Within PBE, monoclinic AlGa₂YAs₄ (Pm) (remark: doubtful: the gap is so narrow that the bands may be inverted) is found to have a hole mass (harmonic mean over directions) of 0.859 m_e.
Within PBE, cubic titanium dioxide (Fm3̄m) is found to have an energy of formation of -2.8 eV/atom. Experiment gives TiO2 (rutile, P42/mnm) a formation enthalpy of -226 kcal/mol (298 K).
trigonal Sc₃C₂I (P3̄m1) was studied in PET-OMAD-S (machine-learned potential), where its lowest optical phonon at the zone centre (negative if imaginary) equals 81.30 cm⁻¹.
Within SCAN, wurtzite Si₀.₅Ge₀.₅ is found to have a hole mass (harmonic mean over directions) of 0.190 m_e.
Within PBE+rVV10L, 4H-SiC (P63mc) (-0.8% biaxial strain in the (11-20) plane) is found to have a hole mass (harmonic mean over directions) of 0.634 m_e. In the lab, unstrained SiC (4H, P63mc) shows a hole mass of 1 m_e (density-of-states).
orthorhombic ZrMg₂GeO₆ (Pmm2) was studied in MACE-MPA-0+D3(BJ) (machine-learned potential), where its lowest optical phonon at the zone centre (negative if imaginary) equals -89.87 cm⁻¹.
rhombohedral GaInO₃ (R3c) (+1.6% biaxial strain in the (11-20) plane, other dimensions held) was studied in LDA, where its energy relative to the unstrained cell equals 6.890 meV/atom and its mean in-plane stress, positive in tension equals 6.101 GPa.
Within PBE, rhombohedral strontium titanate (R3m) is found to have a bulk modulus of 129 GPa. Experiment gives SrTiO3 (cubic, Pm-3m) a bulk modulus of 183 GPa (polycrystal, 293 K).